DFT results

Compound	Case	Theory	Remark	Result
hydroxylated monoclinic HfO2(-111), with 2.3 terminal OH and 2.3 bridging OH per nm², after adsorbing 4.6 HCl per nm²	1.31 nm² cell	r2SCAN+rVV10	-	mean Bader charge (added Cl bonded to 1 Hf) -0.71 e; mean Cl-Hf bond length (added Cl bonded to 1 Hf) 2.548 Å
hydroxylated α-Al2O3(0001), with 15.3 bridging OH per nm², after replacing 5.1 OH per nm² by Br	1.37 nm² cell	r2SCAN+rVV10	a rebuilt layer, which a real surface needn't reach	mean Bader charge (added Br bonded to 1 Al) -0.79 e; mean Br-Al bond length (added Br bonded to 1 Al) 2.318 Å
reconstructed fluorinated monoclinic ZrO2(-111) surface bearing F, after adsorption of 3.0 HF/nm²	1.33 nm² cell	r2SCAN+rVV10	a rebuilt layer, which a real surface needn't reach	mean Bader charge (added H bonded to 1 F) 0.75 e; mean H-F bond length (added H bonded to 1 F) 1.022 Å
S-covered Al(111) at a coverage of 4.8 S atoms/nm², starting from the clean surface	0.83 nm² cell	r2SCAN+rVV10	-	mean Bader charge (added S bonded to 3 Al, in an fcc hollow) -1.63 e; mean S-Al bond length (added S bonded to 3 Al, in an fcc hollow) 2.341 Å